PBEsol predicts that the Pt_{In} defect in In (I4/mmm) (1 in 32) (remark: doubtful: the cells may differ in a second way, such as a distortion that only some of them made, so their differences needn't come from the stated change) has a mean distance from the doped site to its 12 nearest neighbours of 3.310 Å.